{"formula": "HfO2/nitrided SiO2 on Si(001)", "case": "O atom (bonded to 2 Si at 1.62 Å with an angle of 127°; 2.7 Å into the amorphous SiO2 from the SiO2/HfO2 interface nearest the channel's lower face) in a stack", "xc": "HSE", "remark": "one small model of the interface", "ground-state O partial charge from intrinsic atomic orbitals [e]": -0.90}
{"formula": "SiO₂/Si(001)", "case": "O atom (bonded to 2 Si at 1.63 Å with an angle of 128°; 3.4 Å from the defect's centre; 4.7 Å into the amorphous SiO2 from the interface) at a Si dangling bond (backed by three O) (charge 0; spin moment 1 μB; 3.1 Å into the amorphous SiO2 from the interface) in a stack", "xc": "HSE", "remark": "one small model of the interface", "ground-state O partial charge from intrinsic atomic orbitals [e]": -0.92}
{"formula": "amorphous HfO₂/amorphous InGa₃Zn₂O₈ heterostructure", "case": "O atom (bonded to 1 Zn at 2.06 Å and 3 Hf at 2.15 to 2.20 Å; 4.7 Å from the defect's centre; 2.6 Å into the amorphous HfO2 from the interface) at an O vacancy (charge +2; 5.8 Å into the amorphous HfO2 from the interface) in a stack", "xc": "HSE", "remark": "one small model of the interface", "ground-state O partial charge from intrinsic atomic orbitals [e]": -0.88}
{"formula": "amorphous HfO₂/amorphous In₃GaZn₂O₈ heterostructure", "case": "O atom (bonded to 4 Hf at 2.03 to 2.32 Å; 2.5 Å from the defect's centre; 3.3 Å into the amorphous HfO2 from the interface) at an O vacancy (charge 0; 4.4 Å into the amorphous HfO2 from the interface) in a stack", "xc": "HSE", "remark": "one small model of the interface", "ground-state O partial charge from intrinsic atomic orbitals [e]": -0.76}
{"formula": "GeO2 on Ge(001) (model 2)", "case": "O atom (bonded to 2 Ge at 1.74 to 1.75 Å with an angle of 142°; 5.0 Å into the amorphous GeO2 from the interface) in a stack", "xc": "HSE", "remark": "one small model of the interface", "ground-state O partial charge from intrinsic atomic orbitals [e]": -0.85}
{"formula": "amorphous Al₂O₃/amorphous Si₃N₄ heterostructure", "case": "O atom (bonded to 2 Si at 1.61 to 1.69 Å with an angle of 139°; 0.6 Å into the amorphous Si3N4 from the interface) in a stack", "xc": "HSE", "remark": "one small model of the interface", "ground-state O partial charge from intrinsic atomic orbitals [e]": -0.87}
{"formula": "Al2O3 on In-terminated InAs(001)", "case": "O atom (bonded to 1 Al at 1.71 Å and 1 In at 2.01 Å with an angle of 140°; 0.1 Å into the InAs from the interface) in a stack", "xc": "HSE", "remark": "one small model of the interface", "ground-state O partial charge from intrinsic atomic orbitals [e]": -0.91}
{"formula": "amorphous Al2O3 on amorphous In3GaZn2O8", "case": "O atom (bonded to 2 Al at 1.87 to 1.94 Å, 1 Zn at 2.04 Å and 1 In at 2.35 Å; 0.2 Å into the amorphous In3GaZn2O8 from the interface) in a stack", "xc": "HSE", "remark": "one small model of the interface", "ground-state O partial charge from intrinsic atomic orbitals [e]": -0.95}
{"formula": "layer of (001)-oriented m-HfO₂ with an amorphous SiO₂ underlayer", "case": "O atom (bonded to 2 Si at 1.69 to 1.70 Å and 1 Hf at 2.32 Å; 6.4 Å from the defect's centre; 0.6 Å into the amorphous SiO2 from the interface) at interstitial H (charge +1; 0.4 Å into the amorphous SiO2 from the interface) in a stack", "xc": "HSE", "remark": "one small model of the interface", "ground-state O partial charge from intrinsic atomic orbitals [e]": -0.88}
{"formula": "amorphous Al2O3 on amorphous SiO2", "case": "O atom (bonded to 3 Al at 1.75 to 1.88 Å; 4.2 Å from the defect's centre; 5.3 Å into the amorphous Al2O3 from the interface) at interstitial H (charge +1; 5.1 Å into the amorphous Al2O3 from the interface) in a stack", "xc": "HSE", "remark": "one small model of the interface; includes a wider rearrangement of the stack", "ground-state O partial charge from intrinsic atomic orbitals [e]": -0.87}
{"formula": "amorphous Al2O3 on amorphous InGa3Zn2O8", "case": "O atom (bonded to 1 Ga at 1.89 Å, 1 Zn at 1.93 Å and 1 W at 1.97 Å; bonded to the added W; 1.9 Å into the amorphous InGa3Zn2O8 from the interface) at W on Ga's site with added H (charge +3; spin moment 1 μB; 2.7 Å into the amorphous InGa3Zn2O8 from the interface) in a stack", "xc": "HSE", "remark": "one small model of the interface; includes a wider rearrangement of the stack; a lower structure may be missing", "ground-state O partial charge from intrinsic atomic orbitals [e]": -0.86}
{"formula": "Al2O3 on Ga-terminated GaAs(001)", "case": "O atom (bonded to 4 Al at 1.82 to 1.94 Å; 5.8 Å into the amorphous Al2O3 from the interface) in a stack", "xc": "HSE", "remark": "one small model of the interface", "ground-state O partial charge from intrinsic atomic orbitals [e]": -0.86}
{"formula": "amorphous HfO₂/amorphous Al₂O₃ heterostructure", "case": "O atom (bonded to 1 Al at 1.82 Å and 2 Hf at 2.07 to 2.17 Å; 1.6 Å from the defect's centre; 1.3 Å into the amorphous HfO2 from the interface) at an O vacancy (charge +1; spin moment 1 μB; 1.7 Å into the amorphous HfO2 from the interface) in a stack", "xc": "HSE", "remark": "one small model of the interface; includes a wider rearrangement of the stack; the carrier is trapped on other atoms nearby", "ground-state O partial charge from intrinsic atomic orbitals [e]": -0.82}
{"formula": "monolayer MoS₂ capped with amorphous Al₂O₃", "case": "O atom (bonded to 2 Al at 1.71 to 1.72 Å with an angle of 116°; 1.4 Å into the amorphous Al2O3 from the interface) in a stack", "xc": "HSE06 on HSE06+D3(BJ) geometries", "remark": "one small model of the interface", "ground-state O partial charge from intrinsic atomic orbitals [e]": -0.97}
{"formula": "Si₄O₅N₂/Si(001)", "case": "O atom (bonded to 2 Si at 1.61 to 1.62 Å with an angle of 161°; 2.6 Å from the defect's centre; 1.2 Å into the amorphous Si4O5N2 from the interface) at interstitial O (charge 0; 0.9 Å into the Si from the interface) in a stack", "xc": "HSE", "remark": "one small model of the interface", "ground-state O partial charge from intrinsic atomic orbitals [e]": -0.92}
{"formula": "HfO₂/Si(001)", "case": "O atom (bonded to 3 Hf at 2.10 to 2.14 Å; 3.4 Å from the defect's centre; 2.3 Å into the amorphous HfO2 from the interface) at a Si dangling bond (backed by three Si) with P in place of the Si (charge 0; 0.5 Å into the Si from the interface) in a stack", "xc": "HSE", "remark": "one small model of the interface", "ground-state O partial charge from intrinsic atomic orbitals [e]": -0.81}
{"formula": "SiO₂/relaxed Si₀.₅Ge₀.₅(001)", "case": "O atom (bonded to 2 Si at 1.63 to 1.67 Å with an angle of 117°; 3.1 Å from the defect's centre; 0.4 Å into the amorphous SiO2 from the interface) at a Ge dangling bond (backed by two Si and one Ge) (charge +1; 1.7 Å into the Si0.5Ge0.5 from the interface) in a stack", "xc": "HSE", "remark": "one small model of the interface; the alloy is an ordered stand-in", "ground-state O partial charge from intrinsic atomic orbitals [e]": -0.89}
{"formula": "SiO2 on GaN(1-100)", "case": "O atom (bonded to 2 Si at 1.60 to 1.61 Å with an angle of 147°; 5.7 Å into the amorphous SiO2 from the interface) in a stack", "xc": "HSE", "remark": "one small model of the interface", "ground-state O partial charge from intrinsic atomic orbitals [e]": -0.93}
{"formula": "HfO2 on GaN(0001)", "case": "O atom (bonded to 3 Hf at 2.04 to 2.16 Å; 5.2 Å into the amorphous HfO2 from the interface at the N face (000-1) of GaN) in a stack", "xc": "HSE", "remark": "one small model of the interface", "ground-state O partial charge from intrinsic atomic orbitals [e]": -0.77}
{"formula": "Hf0.5Zr0.5O2/SiO2 on Si(001)", "case": "O atom (bonded to 2 Si at 1.61 to 1.68 Å with an angle of 138°; 1.6 Å from the defect's centre; 0.2 Å into the Si from the Si/SiO2 interface at the channel's upper face) at a Si dangling bond (backed by two Si and one O) (charge +1; 1.0 Å into the Si from the Si/SiO2 interface at the channel's upper face) in a stack", "xc": "HSE", "remark": "one small model of the interface", "ground-state O partial charge from intrinsic atomic orbitals [e]": -0.86}
{"formula": "amorphous SiO₂/amorphous InGaZnO₄ heterostructure", "case": "O atom (bonded to 2 Si at 1.67 to 1.68 Å and 1 In at 2.34 Å; 5.4 Å from the defect's centre; 2.9 Å into the amorphous SiO2 from the interface) at an O vacancy (charge +2; 1.3 Å into the amorphous InGaZnO4 from the interface) in a stack", "xc": "HSE", "remark": "one small model of the interface; includes a wider rearrangement of the stack; atoms move off their sites", "ground-state O partial charge from intrinsic atomic orbitals [e]": -0.88}
{"formula": "HfO₂/InAs(001) stack (In-terminated substrate)", "case": "O atom (bonded to 2 Hf at 1.95 to 1.96 Å with an angle of 132°; 1.3 Å into the amorphous HfO2 from the interface) in a stack", "xc": "HSE", "remark": "one small model of the interface", "ground-state O partial charge from intrinsic atomic orbitals [e]": -0.74}
{"formula": "amorphous Hf0.5Zr0.5O2 on amorphous SiO2", "case": "O atom (bonded to 2 Zr at 2.05 to 2.37 Å and 2 Hf at 2.17 to 2.30 Å; 5.6 Å into the amorphous Hf0.5Zr0.5O2 from the interface) in a stack", "xc": "HSE", "remark": "one small model of the interface", "ground-state O partial charge from intrinsic atomic orbitals [e]": -0.79}
{"formula": "Al₂O₃/In₀.₅Ga₀.₅As(001) with the substrate ending in a cation plane", "case": "O atom (bonded to 2 Al at 1.74 to 1.79 Å and 1 Ga at 1.92 Å; 0.6 Å into the amorphous Al2O3 from the interface) in a stack", "xc": "HSE", "remark": "one small model of the interface; the alloy is an ordered stand-in", "ground-state O partial charge from intrinsic atomic orbitals [e]": -0.86}